Calculated properties

* CV₂ [P3̄m1], -2.4% uniaxial strain along [0001]: DFT-r2SCAN lattice parameter a 2.890 Å, unit-cell parameter c 4.394 Å, mass per unit volume 5.952 g/cm³, average nearest-neighbor distance 2.012 Å, shortest C nearest-neighbour distance 2.012 Å, largest C–ligand distance in the first coordination shell 2.012 Å; vs observed: unstrained CV2 (Mo2C type, P-3m1): a = 2.9, c = 4.587 Å, density 5.75 g/cm³ (x-ray)
* 2H-SrNiO₃, +2.4% biaxial strain in the (11-20) plane, other dimensions held: r2SCAN+SOC calculated band gap Eg 1.6 eV
* WMo₃Se₈ [P6̄m2]: rev-vdW-DF2 V/N 21 Å³/atom
* CuAl₈ [I4/mmm], +2% biaxial strain in the (001) plane: DFT-r2SCAN lattice parameter a 8.548 Å, unit-cell parameter c 3.885 Å, mass per unit volume 3.269 g/cm³, average nearest-neighbor distance 2.769 Å, shortest Cu nearest-neighbour distance 2.758 Å, largest Cu–ligand distance in the first coordination shell 2.819 Å
* C4H6N4O3S2 [P-1]: HSE06+D3 calculated minimum direct band gap 4.605 eV, directionally averaged hole effective mass (harmonic mean) 7.030 mₑ
* Ga₅Al₃N₄Sb₄ [R3m]: DFT-r2SCAN ΔEf -0.2 eV atom⁻¹
* SnSTe [P3m1]: DFT (LDA) electronic DOS in a window of about ±0.2 eV centered on the Fermi energy 0.341 states/eV per atom
* Fe₅Hg [Cmmm]: DFT-HSE06 electronic DOS in a window of about ±0.2 eV centered on the Fermi energy 0.430 states/eV per atom, spin polarization ratio near the Fermi energy -49.99 %, maximum site-projected spin moment 3.276 Bohr magnetons
* As₂STe₂ [P2/m]: BEEF-vdW V/N 28 Å³/atom
* Ni3CuAl2 [P3m1]: MACE-MPA-0 (machine-learned potential) V/N 12 Å³/atom
* CaLaGaPb [Amm2]: PET-OMat-S (machine-learned potential) isotropic shear modulus μ (Hill approximation) 21.09 GPa, aggregate Young's modulus Y (VRH) 54.37 GPa, ν_VRH 0.289, longitudinal sound velocity vl (polycrystalline) 3.392 km/s, polycrystalline shear wave velocity 1.848 km/s, Debye temperature from elastic constants 196.1 K
* La2BiTe [Cmme]: DFT-r2SCAN lattice parameter a 9.310 Å, b lattice parameter 13.16 Å, unit-cell parameter c 9.298 Å, mass per unit volume 7.162 g/cm³, average nearest-neighbor distance 3.283 Å, shortest Te nearest-neighbour distance 3.283 Å